{"compound": "MnCoFePt₅Pd₂Ni₂", "space_group": "Pm", "method": "HSE06", "remark": "doubtful: it includes the strain energy of another functional's geometry", "energy of mixing from MnCoFe6Pd2Ni2 and MnCoPt6Pd2Ni2 in the Pm structure [meV/atom]": -3.774}
{"compound": "SrCa₃Ru₂Ga₂", "space_group": "Cm", "method": "PBEsol", "volume [Å³ per atom]": 28.6}
{"compound": "Ca₃AuSn₃Ge₂", "space_group": "P6̄2m", "system": "(101̄0) surface plane, 13.0 Å thick film", "method": "HSE06", "work function [eV]": 3.06}
{"compound": "CaRuGa₂", "space_group": "R3̄m", "system": "Ir_Ru, site fraction 1/8", "method": "HSEsol", "density of states within about 0.4 eV of the Fermi level [states/eV per atom]": 0.368}
{"compound": "disodium hexachloropalladate (Na₂PdCl₆)", "system": "nanosheet", "method": "TPSS", "electron affinity [eV]": 5.91}
{"compound": "Sc2Ag3", "space_group": "I4/mmm", "method": "PBEsol", "density of states within about 0.2 eV of the Fermi level [states/eV per atom]": 0.675, "shear modulus (Hill average) [GPa]": 34.64, "Young's modulus (Hill average) [GPa]": 92.99, "elastic constant C11 [GPa]": 118.1, "elastic constant C12 [GPa]": 97.61, "elastic constant C13 [GPa]": 79.34}
{"compound": "Co₂ZnSi", "system": "(110) thin film, ≈11-Å-thick layer with the outermost Co substituted by Ir, indices in the ordered crystal's lattice basis", "method": "r2SCAN-L", "density of states within about 0.2 eV of the Fermi level [states/eV per atom]": 0.537}
{"compound": "Cu₃Zn", "space_group": "P6₃/mmc", "system": "Al_Zn, site fraction 1/6", "method": "PBEsol", "substitution energy [eV]": -0.52}
{"compound": "YSi₃", "space_group": "I4/mmm", "system": "Sn_Si (site 2 of 2), site fraction 1/24", "method": "HSE06", "density of states within about 0.4 eV of the Fermi level [states/eV per atom]": 0.308}
{"compound": "Pt₇Cu₄", "space_group": "P1̄", "system": "(010) surface plane, 13.8 Å thick film", "method": "r2SCAN+SOC", "remark": "doubtful: it includes the strain energy of another functional's geometry", "surface energy [J/m²]": 2.02}
{"compound": "tetragonal strontium cobalt tungstate", "system": "(100) surface plane, 5.5 Å thick film", "method": "r2SCAN+rVV10", "remark": "not the ground state", "surface energy [J/m²]": 1.13}
{"compound": "orthorhombic bismuth metasilicate", "space_group": "Cmc2₁", "method": "LAK", "remark": "doubtful: it includes the strain energy of another functional's geometry", "formation energy [eV per atom]": -2.06}